Simulation summary

crystal & case & method & remark & transition-state energy referenced to the reactants at infinite separation [eV] \\
\hline
O-terminated TiN(111) with 1 ML O on the sites of the next N layer and H on 1/3 of the O atoms & reaction O-H* + WCl5 → O-WCl4* + HCl, supercell area of 0.93 nm² & optB88-vdW//r2SCAN+rVV10 & r2SCAN+rVV10 missed its lab check on barriers; a lower path may exist; other bonds change too & -0.32 \\